First-principles data

aqueous [MoF2(H2O)4]⁺, octahedral, quartet / B3LYP-D4/C-PCM with no outer waters / internuclear distance of the Mo–F bond: 1.988 Å / shortest bond distance between molybdenum and an aqua ligand: 2.171 Å / longest Mo–water bond distance: 2.200 Å
aqueous [MoO2F(OH)3]³⁻, distorted octahedral, doublet / B3LYP-D4/C-PCM with no outer waters / internuclear distance of the Mo–F bond: 2.175 Å / shortest bond length from Mo to oxo: 1.761 Å / longest bond length from Mo to oxo: 1.811 Å / shortest Mo–O(hydroxo) bond distance: 2.087 Å / maximum Mo–OH bond distance: 2.172 Å